DFT results

Mn substituting for Sc at the coincidence interface of Al3Sc(111) with two sheets of graphene, one solute atom per 0.87 nm², matched at 3:16 surface cells, rotated by 30°, graphene strained by 1.8% and 1.8%; r2SCAN+rVV10 (remark: not checked against measurements; an idealized interface, with no sites tried inside the graphene); E_seg^FS, substitutional solute from bulk Al3Sc to the Al3Sc fracture surface (negative = bound) -0.56 eV